First-principles data

ωB97M-V/SMD//B3LYP-D4 gives the wet-etch step in which H₃PO₄ in water breaks the Si-O bond of the SiO₂ cluster model Si(OH)₂F-OSiH₃ (4 further explicit waters, etchant at 1 mol/L, associative path) (remark: this method missed its lab check; the change with temperature is unreliable) a Gibbs energy of activation at 80 °C taken as the largest increase from the reactants or any preceding minimum of 75.3 kJ mol⁻¹, a log10(k_Eyring/s⁻¹) per bond at 80 °C with 1 mol/L etchant of 1.7, a Gibbs energy of activation at 160 °C taken as the largest increase from the reactants or any preceding minimum of 92.2 kJ mol⁻¹ and a log10(k_Eyring/s⁻¹) per bond at 160 °C with 1 mol/L etchant of 1.8.
PBEsol gives orthorhombic Pt₃Ge₂ in Cmcm, orthorhombic (remark: not checked against measurements; the lattice has imaginary phonons at 295 K in one or more functionals) a G/A (ballistic) across (001) of 0.519 ×10¹⁵ S/m², a G/A (ballistic) across (100) of 0.747 ×10¹⁵ S/m², a G/A (ballistic) across (010) of 0.492 ×10¹⁵ S/m², a G/A (ballistic) across (110) of 0.726 ×10¹⁵ S/m², a G/A (ballistic) across (101) of 0.700 ×10¹⁵ S/m² and a G/A (ballistic) across (011) of 0.507 ×10¹⁵ S/m².
r2SCAN gives an O atom (bonded to 1 In, 1 Ga and 1 Zn; 2.97 Å from the defect) at an O vacancy (charge 0; the missing O was bonded to 2 In, 1 Ga and 1 Zn; nearest metals Zn at 1.5 Å, Ga at 1.7 Å, In at 2.2 Å, In at 2.7 Å and In at 3.2 Å) in a-In–Ga–Zn–O with cation ratio In:Ga:Zn = 3:2:1 (remark: such values missed their lab check; a learned potential made the glass) a ¹⁷O quadrupole coupling C_Q (eQV_zz/h) of 3.61 MHz and an asymmetry ηQ of the quadrupole coupling tensor of 0.37.
r²SCAN+rVV10 gives the reaction O-H* + SiH(NMe2)3 → O-SiH(NMe2)2* + HNMe2 (first ligand exchange) on Ge(100)-(2×1) with one OH and one H per dimer, all OH on the same side of the dimer row (1.28 nm² cell) a ZPE correction to the activation barrier, relative to the adsorbed state of 0.03 eV, a ZPE correction to the transition state energy, referenced to the separated reactants of 0.06 eV, a ΔE_ZPE of adsorption, prior to reaction of 0.03 eV and a ZPE(separated products) − ZPE(separated reactants) of 0.01 eV.
HSE06 ΔSCF on r²SCAN+rVV10 geometries gives a surface P atom (bonded to 3 In, and to Mo of the adsorbate; 0.3 Å below the adsorbate-free surface's top heavy atom) beside intact adsorbed MoO2Cl2 on bare, unpassivated (110) InP (coverage 0.68 per nm²) (remark: its lab check passed, but had no case like this) a BE(P 2p3/2) relative to E_vac of the surface prior to adsorption (single-line experimental calibration) of 133.82 eV and a P 2p3/2 binding energy shift relative to the substrate peak of 0.48 eV.
r²SCAN ΔSCF on r²SCAN+rVV10 geometries gives a surface O atom (bonded to H and Si, and to Ta of the adsorbate; donating an H bond to O; 0.1 Å above the adsorbate-free surface's top heavy atom) beside intact adsorbed TaI5 on (101) face of alpha-cristobalite SiO₂ carrying 4.9 hydroxyls per square nanometre as single silanols (coverage 0.61 per nm²) (remark: its lab check passed, but had no case like this) a BE(O 1s) relative to E_vac of the surface prior to adsorption (single-line experimental calibration) of 539.20 eV, an O 1s binding energy shift relative to the substrate peak of 1.22 eV, an O 1s core-level shift excluding final-state screening, relative to the same line of the substrate of 1.60 eV and an O 1s final-state shift vs. the substrate line of -0.38 eV.
r2SCAN gives C_O in orthorhombic HfO₂ in Pca2₁, orthorhombic (charge +3, at a 4-fold site of O, C1 symmetry) an average distance between the defect C atom and 2 neighboring O atoms of 1.400 Å and a total magnetic moment (spin contribution) of 1 Bohr magnetons.
rev-vdW-DF2 gives the surface reaction H₂O₂(ads) → OOH(ads) + H(ads) on Cp-covered Ir(111) (1.9 Cp nm⁻²) (1.61 nm² cell) (remark: the layer has a lower arrangement that the search missed) an O-H bond length in the transition state (breaking bond) of 1.38 Å, a ν_imag of the transition state (magnitude, slab frozen) of 1044 cm^-1, a Q_ads^TS (Bader, net) of -0.29 e and a change in forward activation energy on including zero-point energy of -0.18 eV.
harmonic transition-state theory on RPBE//rev-vdW-DF2 gives the reaction Rh(Me-amd)(CO)2* + H* → Rh(CO)2* + HMe-amd* on Rh(111) precovered with 10.2 H per nm² (1.57 nm² cell, HMe-amd: N,N'-dimethylacetamidine, Me-amd: N,N'-dimethylacetamidinate) (remark: a ligand is bound by another atom than usual; the barrier may be far too high, as the path may not begin at the reactant's lowest pose; DFT didn't follow the whole path; may be too fast, as any rise to the separated fragments isn't counted) a log10 of the forward rate constant in s⁻¹ at 200 °C, per site at unit coverages of 5.5, a log10 of the forward rate constant in s⁻¹ at 300 °C, per site at unit coverages of 7.0 and a log10 of the forward rate constant in s⁻¹ at 400 °C, per site at unit coverages of 8.1.
r2SCAN predicts that a vacant O site near the interface of the HfO₂/SiO₂ stack on the (001) face of Si (0.1 Å into the amorphous SiO2 from interface 1, the upper (001) face of Si against SiO2) (remark: one site in one model; one charge is only metastable; a lower electronic state wasn't relaxed; the same calculation in HSE06 missed its lab check) has a 0/-2 trap level above the silicon valence band edge of 1.96 eV.
HSE06 on r²SCAN geometries predicts that a Ga atom (bonded to 5 O at 1.88 to 2.16 Å) in a-In–Ga–Zn–O with cation ratio In:Ga:Zn = 2:1:1 (defect-free, quenched sample 8) (remark: such values missed their lab check; a learned potential made the glass) has a nuclear quadrupole coupling constant C_Q of ⁷¹Ga of 11.6 MHz.
G0W0@ωB97X-D3(BJ)//ωB97X-D3(BJ) predicts that gaseous CoF3 (name: cobalt trifluoride) (remark: not checked against measurements) has a binding energy of the occupied level numbered 7 from the HOMO, degenerate sets counted once of 15.5 eV, a binding energy of the occupied level numbered 8 from the HOMO, degenerate sets counted once of 16.0 eV, a binding energy of the occupied level numbered 9 from the HOMO, degenerate sets counted once of 16.3 eV, a binding energy of the occupied level numbered 10 from the HOMO, degenerate sets counted once of 16.6 eV, a binding energy of the occupied level numbered 11 from the HOMO, degenerate sets counted once of 17.1 eV and a binding energy of the occupied level numbered 12 from the HOMO, degenerate sets counted once of 18.6 eV.
r²SCAN+rVV10 on rescaled rev-vdW-DF2 geometries gives one Zr atom in Ta(110) (substitutional site, top surface layer) (remark: the same calculation in rev-vdW-DF2 missed its lab check on pure metals) a substitution energy E_sub (Zr on the Ta site, elemental solid reference states) of -0.44 eV and an energy of the impurity at this site relative to the same kind of site 4.6 Å deep (negative means more stable here) of -1.00 eV.
r²SCAN+rVV10 predicts that a single W adatom on Mo(110) with Ag in a quarter of its top layer (remark: not checked against measurements; the adatom is metastable, as it's lower once it enters or rearranges the surface; the added element's arrangement is assumed) has a minimum activation energy for surface diffusion by hopping of 1.709 eV and an activation energy for adatom exchange with a surface atom of 1.726 eV.
HSE06 gives Sr_Hf–N_O in HfZrO₄ in Pc, monoclinic (polar orthorhombic phase, Hf and Zr in alternate (001) planes, charge +2, spin 1/2, on the O site with 2 Hf and 1 Zr at a mean 2.11 Å, about C1 symmetry, nucleus: Zr with 7 O at 2.05 to 2.44 Å, 3.3 Å from the atom with the most spin) (remark: the isotropic part is numerically unsure by about 3 MHz; the isotropic part lacks core polarization) an isotropic component of the ⁹¹Zr hyperfine tensor of -14.3 MHz.
BEEF-vdW on rev-vdW-DF2 geometries predicts that an ordered monolayer of the carboxylic acid C7HF5O2 (R-COOH → RCOO* + ½ H2, R = pentafluorophenyl) on bare Au(111) (2.75 molecules per nm², 1 per cell) (remark: not checked against measurements; without the herringbone reconstruction) has an average reaction energy per adsorbate (uncoated surface and gas as reference, negative = favourable) of 0.28 eV and a work function of the surface without the monolayer of 5.37 eV.
HSE06 on r²SCAN geometries gives an O atom (bonded to 4 In; 2.77 Å from the defect) at interstitial H (charge -1; as a hydroxyl; nearest metals In at 2.5 Å, In at 2.7 Å, In at 2.8 Å, In at 3.2 Å and In at 3.3 Å) in a-In–Ga–Zn–O with cation ratio In:Ga:Zn = 4:1:1 (remark: such values missed their lab check; a learned potential made the glass; metals trap two of the electrons, and in HSE06 such forms are almost never as stable as charge +1; includes a lasting rearrangement of the glass) a ¹⁷O quadrupole coupling C_Q (eQV_zz/h) of 3.34 MHz.
HSE06 gives N_O in C-type Y₂O₃ (net spin 1 μB at charge +2 and 0 μB at charge +1) (remark: one charge is never the lowest (negative U); the spin is unsure; such values missed their lab check) an emission linewidth at 0 K for electron capture by the +2 charge state of 0.58 eV.
rev-vdW-DF2//r²SCAN+rVV10 predicts that the reaction O(surface) + 2 HBr(g) → 2 Br(surface) + H2O(g) on initially bare anatase TiO2(001), after replacing 5.5 O per nm² by 2 Br each (1.28 nm² cell) (remark: not checked against measurements; a rebuilt layer, which a real surface needn't reach; the starting surface has a lower form) has a mean energy of reaction for building up this coverage from zero of -1.10 eV and a mean reaction energy between 3.1 nm⁻² and this coverage of -0.42 eV.
HSE06 (relaxed in HSE06) gives O interstitial in amorphous Ga-Zn-O (Ga:Zn = 5:1) (at a site where it rests at charge 0 as a peroxide ion, with O bonded to Ga at 1.98 Å, Zn at 2.02 Å, and O bonded to Ga at 1.89 Å, Zn at 2.06 Å) (remark: a learned potential made the glass; not checked against measurements, and a related check on crystals missed; one site in one model; includes a lasting rearrangement of the glass) a charge-state transition level (0/-1) under the CBM of 1.17 eV, a charge-state transition level (0/-2) referenced to the VBM of 1.82 eV and a charge-state transition level (0/-1) referenced to the VBM of 2.24 eV.
HSE06 gives Pd_Al in AlN (charge -2, spin 1/2, about Cs symmetry, nucleus: Pd with 4 N at 2.15 to 2.31 Å, part of the defect and with the most spin) a local spin population from Voronoi analysis of 0.718 electrons, a p contribution to the site's PAW-sphere spin magnetisation of 0.012 electrons and an atomic d spin population ρd (PAW sphere) of 0.644 electrons.
PBEsol predicts that layered hexagonal phase of GaN containing beryllium at 4.17% and germanium at 4.17% of the cation sites, constrained to stay flat (stress-free, one quasi-random Ga44Be2Ge2N48 cell) (remark: not checked against measurements) has a relative energy with respect to the wurtzite phase of 457.0 meV per formula unit.
RPBE ΔSCF on r²SCAN+rVV10 geometries predicts that a Cl atom (bonded to Al of the surface) of the adsorbed product of the step SiCl4 → SiCl3* + Cl* on pristine aluminum (111) substrate (coverage 0.91 per nm²) (remark: its lab check passed, but had no case like this; the product may have lower forms) has a binding energy of the Cl 2p3/2 photoemission line (zero at the Fermi level, calibrated using one measured line) of 198.05 eV.
HSE06 (partly with r²SCAN force constants) + T-matrix and Boltzmann transport gives Br_C in 3C-SiC (charge +1, no free-carrier scattering, 1e20 defects/cm³) (remark: the same calculation in r2SCAN missed its lab check on dopants that give free carriers; the defect's scattering is probably a little low; may not be converged in the phonon mesh; from a small supercell, whose images affect the defect strongly) a phonon thermal conductivity at 300 K with defect-induced force-constant changes but no mass difference of 273 W/mK.
r²SCAN+rVV10 predicts that one calcium atom on free-standing monolayer 1H-MoTe₂ with one molybdenum vacancy (where it lands) (remark: this method missed its lab check) has a distance from the sheet's mid-plane of 3.59 Å.
RPBE on rescaled r²SCAN geometries predicts that F at a vacancy trap on the Nb sublattice of tetragonal Nb₄N₃ in I4/mmm, tetragonal (the lowest of the inequivalent Nb sites, F next to 5 Nb and 12 N) (remark: not checked against measurements; the lowest interstitial has a host atom off its site, which may take a high barrier to reach) has an interstitial F–vacancy binding energy without zero-point correction (positive = attractive) of 1.81 eV and an Eb(F–vacancy) for interstitial F (positive = bound, incl. r²SCAN ZPE) of 1.81 eV.
TASK gives nitrogen vacancy near the Si₂N₂O/Si(001) interface (0.4 Å into the amorphous Si2N2O from interface 1, at a site bonded to 3 Si) (remark: one site in one model; a metastable level in HSE06; the same calculation in HSE06 missed its lab check) a 0/-1 trap level above the silicon valence band edge of 0.98 eV.
HSE06 + transition-state theory with a kT/h prefactor predicts that a threefold-coordinated Ge with two Si and one Ge neighbours and an unpaired dangling bond, near SiO₂ on relaxed Si₀.₅Ge₀.₅(001) (0.5 Å into the Si0.5Ge0.5 from interface 2, total charge 0, reaction: Ge• + HF → Ge-F + H) (remark: one path at one site in one model; the released atom ends up bonded, not free; not checked against measurements) has a log10 of the ZPE-corrected forward rate constant in s⁻¹ at 125 °C of 0.4, a log10 of the ZPE-corrected forward rate constant in s⁻¹ at 400 °C of 5.8, a log10 kr (s⁻¹, ZPE-corrected, T = 125 °C) of -0.4 and a log10 kr (s⁻¹, ZPE-corrected, T = 400 °C) of 5.3.
ωB97M-V/SMD//B3LYP-D4 gives the first intermediate in the aqueous cleavage of the Si-N bond of Si(OH)3-NHSi(OH)3 (a cluster model of silicon nitride) by F⁻ with NH4⁺ (3 further explicit waters, etchant at 1 mol/L, its parts already together, associative path; at this point: adduct) a WBI(Si–N_leaving) of 0.72, an IAO charge on the central Si atom of 1.86 e, a leaving-nitrogen IAO charge of -1.21 e and a Si-F WBO (newly formed bond) of 0.43.
RPBE gives Nb self-diffusion in bulk bcc Nb (remark: the same calculation in r2SCAN missed its lab check) a migration barrier of the Nb vacancy of 0.44 eV and a migration barrier of the Nb self-interstitial of 0.23 eV.
LAK on r²SCAN geometries gives a Ga atom (bonded to 4 O; 2.52 Å from the defect) at an O vacancy (charge +2; the missing O was bonded to 3 Ga; nearest metals Ga at 1.8 Å, Ga at 2.2 Å, Ga at 2.5 Å, Zn at 2.9 Å and Zn at 3.8 Å) in amorphous gallium-zinc oxide (1:1 Ga:Zn) (remark: such values missed their lab check; a learned potential made the glass; includes a lasting rearrangement of the glass; the sign means little, as η is near 1) a nuclear quadrupole coupling constant C_Q of ⁷¹Ga of 31.4 MHz.
RPBE//r²SCAN+rVV10 gives the etch step (*Si)2(*SiH)Si• + COF2(g) → (*Si)2(*SiH)SiF + COF(g) (the dangling bond taking F from COF2) on H-terminated Si(100)-(2×1) (one H per dimer atom) (1.18 nm² cell) (remark: r2SCAN+rVV10 missed its lab check on barriers; semilocal DFT tends to lower or remove radicals' barriers) a barrier height ΔE‡ above the adsorbed pre-reaction complex of 0.99 eV, a transition-state energy minus the sum of the isolated reactant energies of 1.15 eV, a transition-state energy relative to the adsorbed products of 1.45 eV and an overall activation energy (maximum energy rise from any state to any later state, desorption included) of 1.15 eV.